compound, symmetry, system, theory, remark, phonon resistivity ρph perpendicular to c at T = 300 K [μΩ·cm], c-axis ρe-ph at 300 K [μΩ·cm], dimensionless electron–phonon coupling λel-ph, electron MFP at 300 K [nm]
TaNb2TiN4, "P3m1, #156", on the lattice of TaNb2VN4, r2SCAN meta-GGA, -, 33.67, 249.4, 0.383, 8.743
Ti2NbMoN4, "P-6m2, #187", -, r2SCAN meta-GGA, -, 51.31, 683.3, 0.607, 2.086
Li2B, "R-3m, #166", on the lattice of Mg2B, DFT (PBEsol), -, 9.950, 34.51, 0.386, 12.54
LuCoIn5, "P4/mmm, #123", -, r2SCAN meta-GGA, -, 12.11, 21.64, 0.236, 13.42
Ba2ZnAl7, "P-4m2, #115", -, r2SCAN meta-GGA, -, 19.93, 108.2, 0.309, 10.37
In3NAsSb, "P3m1, #156", -, r2SCAN meta-GGA, doubtful, 79.74, 264.9, 0.327, 7.156
Ti6HfSiC4, "P-6m2, #187", on the lattice of Ti6AlSiC4, r2SCAN meta-GGA, -, 23.95, 172.6, 0.400, 8.021
ZrNbSe4, "I-4m2, #119", -1.5% uniaxial strain along [001], DFT (PBEsol), -, 108.8, 175.0, 0.856, 2.214